First-principles data

| Compound | Space group | System | Method | Remark | Result |
|---|---|---|---|---|---|
| TiS₂ | No. 194 | - | LDA (VWN) | doubtful: it includes the strain energy of another functional's geometry | energy relative to the C2/m structure -32.88 meV/atom |
| WMo2TaO8 | P2/m | +3.38% shear strain between [100] and [001] | OFR2 | - | theoretical band gap 0.0 eV |
| TiSnS₂Se₂ | No. 164 | - | rVV10 | without LO-TO splitting | top optical phonon 296 cm-1 |
| defect chalcopyrite MnGa₂Se₄ | - | under uniaxial strain of +1% in the [001] direction | LDA | - | net moment 0.7 μB/atom |